Calculated properties

An O atom (bonded to 2 In and 1 Zn; to 3 In and 1 Zn without the defect; 1.45 Å from the defect) at interstitial H (charge +1; as a hydroxyl; nearest metals In at 2.5 Å, Ga at 2.6 Å, Zn at 2.6 Å, In at 2.6 Å and In at 2.7 Å) in non-crystalline In–Ga–Zn oxide with [In]:[Ga]:[Zn] = 3:1:1 was studied in HSE06 on r2SCAN geometries (remark: such values missed their lab check; a learned potential made the glass), where its quadrupole coupling C_Q of ¹⁷O equals 3.34 MHz.

An O atom (bonded to 2 Ga and 2 Zn; to 2 Ga and 1 Zn without the defect; 2.70 Å from the defect) at an O vacancy (charge +2; the missing O was bonded to 2 Ga and 1 Zn; nearest metals Zn at 1.5 Å, Ga at 2.1 Å, Ga at 2.9 Å, Zn at 3.1 Å and Ga at 3.3 Å) in amorphous gallium-zinc oxide (1:1 Ga:Zn) was studied in LAK on r2SCAN geometries (remark: such values missed their lab check; a learned potential made the glass; includes a lasting rearrangement of the glass), where its quadrupole coupling C_Q of ¹⁷O equals -3.31 MHz.

An O atom (bonded to 3 Zn; to 1 In and 3 Zn without the defect; 1.69 Å from the defect) at interstitial H (charge -1; as a hydroxyl; nearest metals Zn at 2.5 Å, Zn at 2.6 Å, Zn at 2.6 Å, Zn at 2.7 Å and In at 2.7 Å) in amorphous indium-zinc oxide (1:5 In:Zn) was studied in HSE06 on r2SCAN geometries (remark: such values missed their lab check; a learned potential made the glass; it may ionize in a larger cell; metals trap two of the electrons, and in HSE06 such forms are almost never as stable as charge +1; includes a lasting rearrangement of the glass), where its quadrupole coupling C_Q of ¹⁷O equals 2.57 MHz.

An O atom (bonded to 2 Ga and 1 Zn; 2.90 Å from the defect) at an O vacancy with one H 3.6 Å away (charge -1; as H on metal; the missing O was bonded to 2 In and 1 Zn; the metals nearest to the vacant site are Zn at 1.4 Å, Ga at 1.5 Å, In at 2.4 Å, Zn at 2.9 Å and Zn at 3.5 Å) in a-InGaZnO4 (cooling rate 3 K/ps) was studied in HSE06 on r2SCAN geometries (remark: such values missed their lab check; a learned potential made the glass; metals trap two of the electrons, and in HSE06 such forms are almost never as stable as charge +1), where its quadrupole coupling C_Q of ¹⁷O equals 4.21 MHz.

An O atom (bonded to 2 Ga and 2 Zn; to 1 Ga and 2 Zn without the defect; 3.28 Å from the defect) at interstitial H (charge +1; as a hydroxyl; nearest metals Ga at 2.4 Å, Ga at 2.4 Å, Ga at 2.6 Å, Zn at 2.7 Å and Zn at 3.1 Å) in amorphous Ga-Zn oxide (Ga:Zn = 5:1) was studied in HSE06 on r2SCAN geometries (remark: such values missed their lab check; a learned potential made the glass), where its quadrupole coupling C_Q of ¹⁷O equals 2.39 MHz.

Within HSE06 on r2SCAN geometries, an O atom (bonded to 3 Ga at 1.81 to 2.08 Å) in amorphous In-Ga-Zn oxide (In:Ga:Zn = 1:4:1) (defect-free, quenched sample 4) (remark: such values missed their lab check; a learned potential made the glass) is found to have a quadrupole coupling C_Q of ¹⁷O of 5.38 MHz.

An O atom (bonded to 3 Zn at 1.87 to 1.91 Å) in amorphous indium-zinc oxide (1:2 In:Zn) (pristine, quenched model 6) was studied in r2SCAN (remark: such values missed their lab check; a learned potential made the glass), where its quadrupole coupling C_Q of ¹⁷O equals 4.95 MHz and its field-gradient asymmetry η equals 0.29.

Within LAK on r2SCAN geometries, an O atom (bonded to 3 Ga; to 1 In and 3 Ga without the defect; 2.64 Å from the defect) at an O vacancy with one H 4.1 Å away (charge -1; as H on metal; the missing O was bonded to 1 In and 2 Ga; the metals nearest to the vacant site are In at 1.6 Å, In at 1.6 Å, In at 2.9 Å, In at 3.2 Å and Ga at 3.5 Å) in amorphous indium-gallium oxide (2:1 In:Ga) (remark: such values missed their lab check; a learned potential made the glass; metals trap two of the electrons, and in HSE06 such forms are almost never as stable as charge +1) is found to have a quadrupole coupling C_Q of ¹⁷O of 3.17 MHz.

An O atom (bonded to 3 Ga; 2.60 Å from the defect) at interstitial H (charge -1; as H on metal; nearest metals Ga at 1.7 Å, Ga at 1.9 Å, Ga at 2.8 Å, Ga at 3.2 Å and Ga at 3.3 Å) in Ga2O3 with an amorphous structure was studied in LAK on r2SCAN geometries (remark: such values missed their lab check; a learned potential made the glass; usually not the lowest form at this charge), where its quadrupole coupling C_Q of ¹⁷O equals 6.02 MHz.

Within LAK on r2SCAN geometries, an O atom (bonded to 2 In and 2 Zn; to 1 In and 2 Zn without the defect; 3.49 Å from the defect) at an O vacancy with one H 3.0 Å away (charge -1; as H on metal; the missing O was bonded to 1 Ga and 2 Zn; the metals nearest to the vacant site are Ga at 1.6 Å, Zn at 1.7 Å, Zn at 2.0 Å, Zn at 3.0 Å and Zn at 3.2 Å) in non-crystalline In–Ga–Zn oxide with [In]:[Ga]:[Zn] = 5:1:3 (remark: such values missed their lab check; a learned potential made the glass; it may ionize in a larger cell; metals trap two of the electrons, and in HSE06 such forms are almost never as stable as charge +1) is found to have a quadrupole coupling C_Q of ¹⁷O of -2.60 MHz.

An O atom (bonded to 2 In and 1 Ga at 1.85 to 2.14 Å) in amorphous indium-gallium oxide (3:1 In:Ga) (pristine, quenched model 5) was studied in r2SCAN (remark: such values missed their lab check; a learned potential made the glass), where its quadrupole coupling C_Q of ¹⁷O equals 5.57 MHz and its field-gradient asymmetry η equals 0.53.

An O atom (bonded to 2 In and 1 Zn; to 2 In and 2 Zn without the defect; 2.15 Å from the defect) at an O vacancy (charge +2; the missing O was bonded to 4 In; nearest metals In at 2.4 Å, In at 2.4 Å, In at 2.7 Å, In at 2.9 Å and Zn at 3.6 Å) in amorphous indium-zinc oxide (2:1 In:Zn) was studied in LAK on r2SCAN geometries (remark: such values missed their lab check; a learned potential made the glass), where its quadrupole coupling C_Q of ¹⁷O equals 4.74 MHz.